gaseous BCl(OiPr), name: chloro(isopropoxo)boron | G0W0@ωB97X-D3(BJ)//ωB97X-D3(BJ) (remark: not checked against measurements) | BE of occupied level 19 (levels counted from the highest, degeneracies grouped) 25.7 eV | BE of occupied level 20 (levels counted from the highest, degeneracies grouped) 32.3 eV
reactant complex of the gas-phase ligand exchange BCl3 + Si(CH3)3(N(CH3)2) → BCl2N(CH3)2 + SiCl(CH3)3, singlet state | r2SCAN-D4//ωB97X-D3(BJ) (remark: not checked against measurements) | 298 K enthalpy referenced to the isolated reactants -99.0 kJ/mol
Ge(100)-(2×1), with one Br on each dimer atom, etch step F2(g) → 2 F (near the surface, with no covalent bond to it), with none of the surface's bonds parted (the first reaction of F2 near the Ge-Ge dimer bond of (*Ge)2(*GeBr)GeBr), 1.28 nm² cell | r2SCAN+rVV10 (remark: its k-points omit Γ, so the gap may be too wide) | slab valence band maximum (VBM) including surface states, relative to vacuum, before reaction -6.04 eV | vacuum-referenced lowest unoccupied eigenvalue of the slab prior to the step -4.78 eV
V_O in a-Sn-Zn-O (Sn:Zn = 1:2) | HISS (remark: a learned potential made the glass; not checked against measurements; some of its traps are shallow in r2SCAN, and may ionise in a larger cell) | SD of the (+2/0) CTL over sites 0.48 eV | std. dev. of ε(+2/0) across sites, each charge state taken after any hop to lower energy 0.47 eV | standard deviation across sites of the ε(+2/0) level, with the +2 and 0 states at the same site 0.35 eV